We ran DFT (PBEsol) on Ar diffusion along the Σ11 symmetric tilt grain boundary of fcc Rh with boundary plane (113) and tilt axis [1-10] (remark: the same calculation in r2SCAN missed its lab check) and found that its energy of substitutional Ar relative to the lowest-energy Ar configuration there is 0.07 eV and its energy of substitutional Ar paired with an Rh-site vacancy, relative to the lowest-energy Ar state there is 0.00 eV.